Computed values

## pyrite CuS₂(100) grown on cubic CoAl(110)
r2SCAN+rVV10 results
work of separation: 2.16 J/m²
shortest distance across: 2.14 Å
contact potential: 0.331 eV

## cubic Si(111) grown on orthorhombic Ag₃PS₄(010)
r2SCAN+rVV10 results
work of separation: 1.48 J/m²
shortest distance across: 2.13 Å
interface dipole: -0.532 eV

## orthorhombic Zr₂Se(110) grown on B3 BeTe(110)
r2SCAN+rVV10 results
remark: this method failed a lab check: work of separation
work of separation: 1.41 J/m²

## cubic Ca₃BiN(110) grown on cubic TiCoSb(110)
r2SCAN+rVV10 results
work of separation: 1.24 J/m²
shortest distance across: 1.87 Å
interface dipole: -2.39 eV

## face-centered cubic Pt(111) grown on monoclinic As₂Te₃(100)
r2SCAN+rVV10 results
remark: this method failed a lab check: work of separation
work of separation: 2.03 J/m²

## cubic ZnS(110) grown on cubic AgCl(110), lattice match 3
r2SCAN+rVV10 results
work of separation: 1.05 J/m²
shortest distance across: 2.38 Å
interface dipole: -0.111 eV

## Cmmm Nb5B6(010) on P63/mmc MoS2(0001)
r2SCAN+rVV10 results
remark: this method failed a lab check: work of separation
work of separation: 1.94 J/m²

## cubic Ca(100) grown on fcc Cu(100), lattice match 4
r2SCAN+rVV10 results
work of separation: 2.01 J/m²
shortest distance across: 2.64 Å
contact potential: -1.72 eV